Calculated properties

- AlIn6P2As5 in Cm, neutral Al on the P site (AlP) (next to 4 In), cell size N_atoms = 42: HSE12 (remark: doubtful: the moment doesn't fit the electron count, so bands are partly filled on this k-mesh) calculated max. energy gap near EF 0.232 eV, calculated energy gap between occupied and unoccupied states 0.000 eV, net spin magnetic moment per cell 1 μ_B, maximum site-projected spin moment 0.132 μ_B
- vacancy-ordered double perovskite rubidium hexabromotitanate(IV), neutral Rb vacancy (VRb), cell size N_atoms = 36: GGA-PBEsol calculated max. energy gap near EF 1.421 eV, calculated energy gap between occupied and unoccupied states 0.000 eV
- Cd2Zn5Te7 in R3m, neutral Te vacancy (site 4 of 7), 42-atom cell: r²SCAN+SOC calculated max. energy gap near EF 1.160 eV, calculated energy gap between occupied and unoccupied states 1.160 eV
- PZT 75/25 (Pb4Zr3TiO12) in Cm: r²SCAN calculated max. energy gap near EF 3.357 eV, calculated energy gap between occupied and unoccupied states 3.357 eV
- RuCd2C6N6 in P-31m, Se substituting for N, 1 in 18: HSE06 calculated max. energy gap near EF 1.961 eV, calculated energy gap between occupied and unoccupied states 1.595 eV, net spin magnetic moment per cell 1 μ_B, maximum site-projected spin moment 0.442 μ_B
- ordered AlP0.625As0.375 in Cm: r²SCAN+rVV10 calculated max. energy gap near EF 2.067 eV, calculated energy gap between occupied and unoccupied states 2.067 eV
- Sb6S2Se4Te3 in P1, neutral Se vacancy (VSe) (site 1 of 4), cell size N_atoms = 30: r²SCAN0 calculated max. energy gap near EF 1.433 eV, calculated energy gap between occupied and unoccupied states 1.433 eV
- Th2S3-type titanium(III) oxide: HSE06 calculated max. energy gap near EF 0.859 eV, calculated energy gap between occupied and unoccupied states 0.859 eV [expt.: Ti2O3 (R-3c): band gap 0.1 eV]
- GeSb4S7 in P-3m1, Ag substituting for Ge, 1 in 4: mTASK calculated max. energy gap near EF 0.915 eV, calculated energy gap between occupied and unoccupied states 0.000 eV
- MnCa2SbO6 in C2/m: HISS (remark: not the ground state) calculated max. energy gap near EF 3.483 eV, calculated energy gap between occupied and unoccupied states 3.483 eV, maximum site-projected spin moment 3.510 μ_B
- BiAlMg2O6 in R3, neutral Bi vacancy (VBi), cell size N_atoms = 40: PBEsol+D3(BJ) (remark: doubtful) calculated max. energy gap near EF 0.867 eV
- AgCsO in I4/mmm: SCAN+rVV10 calculated max. energy gap near EF 1.763 eV, calculated energy gap between occupied and unoccupied states 1.763 eV